First-principles data

We ran GGA-PBEsol on MnCrB₄ (Pmmm, No. 47) (remark: not the ground state) and found that its density of states within about 0.4 eV of the Fermi level is 0.566 states/eV per atom and its largest spin moment on one atom is 1.857 μB.

When Al₂FeLa₃O₉ (P4/mmm, No. 123) is calculated with r2SCAN meta-GGA, the density of states within about 0.4 eV of the Fermi level is 0.090 states/eV per atom and the spin polarisation near the Fermi level is -33.61 %.

When CrTaN2 (P4/mmm) (no spin) is calculated with TPSS, the density of states within about 0.4 eV of the Fermi level is 0.978 states/eV per atom.

We ran revTPSS on Chevrel phase CaMo₆S₈ (under uniaxial strain of -0.8% in the [0001] direction) (remark: doubtful) and found that its density of states within about 0.4 eV of the Fermi level is 0.450 states/eV per atom.

When Nb₃Mn₃YGe₆ (P6mm, No. 183) (+0.8% (0001) biaxial strain) is calculated with GGA-PBEsol, the density of states within about 0.4 eV of the Fermi level is 0.506 states/eV per atom, the spin polarisation near the Fermi level is 8.99 %, the largest spin moment on one atom is 2.045 μB, the energy relative to the unstrained cell is 1.831 meV/atom and the mean in-plane stress, positive in tension is 2.245 GPa.

We ran LDA (VWN) on C14 Fe₂Hf (P6₃/mmc, No. 194) and found that its density of states within about 0.4 eV of the Fermi level is 1.060 states/eV per atom, its spin polarisation near the Fermi level is -8.31 % and its largest spin moment on one atom is 1.608 μB.

When NbMo3S7Se (Pm) (+3% biaxial strain in the (001) plane, other dimensions held) is calculated with r2SCAN+D3(BJ), the density of states within about 0.4 eV of the Fermi level is 0.263 states/eV per atom, the energy relative to the unstrained cell is 26.08 meV/atom and the mean in-plane stress, positive in tension is 7.348 GPa.

We ran DFT-LDA on Co₈Ta₃Mo (P3m1, No. 156) and found that its density of states within about 0.4 eV of the Fermi level is 1.435 states/eV per atom.

We ran r2SCAN meta-GGA on LiCuZr4S8 (F-43m) (remark: doubtful) and found that its density of states within about 0.4 eV of the Fermi level is 0.376 states/eV per atom.

When Mo3VS7Se (P3m1) (-1.5% biaxial strain in the (0001) plane, other dimensions held) is calculated with DFT-LDA, the density of states within about 0.4 eV of the Fermi level is 0.225 states/eV per atom and the largest spin moment on one atom is 0.001 μB.

We ran GGA-PBEsol on ordered AuAl₁.₂₅Ga₀.₇₅ (P4̄2m, No. 111) and found that its density of states within about 0.4 eV of the Fermi level is 0.334 states/eV per atom.

We ran GGA-PBEsol on ordered ZrS₀.₅SeTe₀.₅ (P3m1, No. 156) (under uniaxial strain of -1% in the [11̄00] direction) and found that its density of states within about 0.4 eV of the Fermi level is 0.482 states/eV per atom.